{"compound": "La6Bi2AsTe3", "space_group": "P-1", "system": "neutral vacant La site (next to 1 As, 2 Bi and 3 Te), pure-element reservoirs, 36-atom supercell", "method": "PET-MAD-S 1.6 (machine-learned potential)", "energy of formation [eV]": 2.56}
{"compound": "(10-10)-oriented CrPdAs surface", "space_group": "P-62m", "system": "thickness t = 22.4 Å", "method": "GGA-PBEsol", "average distance from each atom to its closest neighbor [Å]": 2.456, "geometric slab thickness excluding atomic radii [Å]": 20.63, "smallest interatomic separation [Å]": 2.378}
{"compound": "(101)-oriented Rb2TeO2F4 surface", "space_group": "I4/m", "system": "thickness t = 15.3 Å", "method": "r2SCAN+D4", "electron affinity χ [eV]": 2.50}
{"compound": "Zr3Ti2TaN6", "space_group": "C2/m", "method": "PET-OMAD-S (machine-learned potential)", "lowest optical phonon frequency at Γ (imaginary shown as negative) [1/cm]": 100.1}
{"compound": "LaMo6Se8", "space_group": "R-3", "system": "Br on the Se site (4-fold site), 1 out of 16", "method": "GGA-PBEsol", "substitution energy E_sub [eV]": 0.28}
{"compound": "LaAg8Zn4", "space_group": "C2/m", "system": "neutral C interstitial defect, pure-element reservoirs, 26-atom supercell", "method": "r2SCAN+D3(BJ)+SOC", "remark": "doubtful: it includes the strain energy of another functional's geometry", "energy of formation [eV]": 2.43}
{"compound": "Cs2BiF6", "space_group": "P-3m1", "system": "(10-10) surface, 5.6 Å film", "method": "LDA", "remark": "doubtful: it includes the strain energy of another functional's geometry", "surface formation energy [J/m^2]": 0.26}
{"compound": "CdSn2ZnO4", "space_group": "Pm", "method": "r2SCAN+D3(BJ)", "calculated maximum gap around the Fermi energy [eV]": 0.859, "calculated occupied-unoccupied gap [eV]": 0.859}
{"compound": "(001)-oriented MgGaAs surface", "space_group": "C2", "system": "thickness t = 22.5 Å", "method": "r²SCAN", "remark": "doubtful: the cells may differ in a second way, such as a distortion that only some of them made, so their differences needn't come from the stated change", "surface formation energy [J/m^2]": 0.35}
{"compound": "ZrAgZn2", "space_group": "P4/mmm", "system": "W on the Zr site, 1 out of 8", "method": "MACE-MPA-0 (machine-learned potential)", "substitution energy E_sub [eV]": 1.57}
{"compound": "HfNb2Ge", "system": "(001)-oriented film, film thickness ~8 Å, plane indexed on the ordered lattice, V replacing the outermost Nb atoms", "method": "GGA-PBEsol", "calculated E_gap [eV]": 0.00}
{"compound": "ScNbPd6", "space_group": "P4/mmm", "system": "Ni on the Pd site (next to 4 Nb and 8 Pd), 1 out of 24", "method": "r²SCAN", "electronic density of states near the Fermi level (within about 0.4 eV) [states/eV per atom]": 0.442}
{"compound": "Y5Sn3", "space_group": "I4/mcm", "system": "(101) surface, 10.8 Å film", "method": "LDA", "workfunction [eV]": 3.61}
{"compound": "Ti3V5Cr16", "space_group": "P-43m", "method": "MACE-MPA-0 (machine-learned potential)", "ΔH_f [eV atom⁻¹]": -0.02}
{"compound": "(110)-oriented Cs5HBr4 surface", "space_group": "I4/mmm", "system": "thickness t = 10.7 Å", "method": "GGA-PBEsol", "calculated E_gap [eV]": 2.56}
{"compound": "(110)-oriented WPd5Cu4 surface", "space_group": "P4/mmm", "system": "thickness t = 5.9 Å", "method": "SG4", "remark": "doubtful: it includes the strain energy of another functional's geometry", "surface formation energy [J/m^2]": 2.11}
{"compound": "HgIn2PbCl4", "space_group": "C2/m", "system": "(010) surface, 8.7 Å film", "method": "HSE06", "average distance from each atom to its closest neighbor [Å]": 2.825, "geometric slab thickness excluding atomic radii [Å]": 7.459, "smallest interatomic separation [Å]": 2.646}
{"compound": "Sc2CF2", "system": "sheet", "method": "LDA", "ionisation energy [eV]": 5.27}
{"compound": "Sc4CNO2", "space_group": "I4/mmm", "method": "optB88-vdW", "electronic density of states near the Fermi level (within about 0.4 eV) [states/eV per atom]": 0.209}
{"compound": "MgNiSi", "space_group": "P4/nmm", "method": "PET-OMat-S (machine-learned potential)", "lowest optical phonon frequency at Γ (imaginary shown as negative) [1/cm]": 150.7}
{"compound": "Ag3Al2GaS6", "space_group": "P31m", "method": "PET-OMAD-S (machine-learned potential)", "bulk elastic modulus [GPa]": 83}
{"compound": "Zr2Ru3In", "space_group": "P4/mmm", "system": "neutral C interstitial defect, 24 atoms per supercell", "method": "SCAN+rVV10", "electronic density of states near the Fermi level (within about 0.4 eV) [states/eV per atom]": 0.331}
{"compound": "CaIrNiP2", "space_group": "I-4m2", "system": "(100) surface, 3.9 Å film", "method": "r²SCAN", "surface formation energy [J/m^2]": 1.05}
{"compound": "LaPt6Ge3Si", "space_group": "P-6m2", "system": "neutral vacant Pt site (4-fold site), 33 atoms per supercell", "method": "HSE06", "electronic density of states near the Fermi level (within about 0.4 eV) [states/eV per atom]": 0.293}
{"compound": "Au3TaSe4", "space_group": "P-43m", "system": "neutral vacant Ta site, 32 atoms per supercell", "method": "HSE06", "calculated maximum gap around the Fermi energy [eV]": 1.447, "calculated occupied-unoccupied gap [eV]": 0.000}
{"compound": "Cu2ZnSnSSe3", "space_group": "P1", "method": "HSE06", "calculated occupied-unoccupied gap [eV]": 0.919}
{"compound": "(100)-oriented EuSnF7 surface", "space_group": "P21", "system": "thickness t = 11.8 Å", "method": "HSE06", "electron affinity χ [eV]": 6.59}
{"compound": "Ta3Ru4Al", "space_group": "R-3m", "system": "Mn on the Ta site (8-fold site), 1 out of 12", "method": "r²SCAN", "remark": "doubtful", "spin polarization P close to the Fermi level [%]": 7.63, "total spin moment per cell [μB]": 4.392}
{"compound": "AuInSn2", "space_group": "R3m", "method": "r²SCAN", "ΔH_f [eV atom⁻¹]": -0.03}
{"compound": "(010)-oriented Ga2AlB2As5 surface", "space_group": "Cm", "system": "thickness t = 3.7 Å", "method": "r²SCAN", "electron affinity χ [eV]": 3.93}
{"compound": "IrPtSi", "space_group": "F-43m", "system": "neutral interstitial Si, pure-element reservoirs, 48-atom supercell", "method": "PET-OMat-S (machine-learned potential)", "energy of formation [eV]": -0.06}
{"compound": "AgSnSi2Te4", "space_group": "P2/m", "method": "r²SCAN", "a-axis lattice constant [Å]": 7.183, "lattice parameter b [Å]": 4.153, "c-axis length [Å]": 7.391, "crystallographic density D_x [g/cc]": 6.314, "average distance from each atom to its closest neighbor [Å]": 2.912, "mean separation ⟨d⟩ between silicon and its 6 closest neighbors [Å]": 2.885}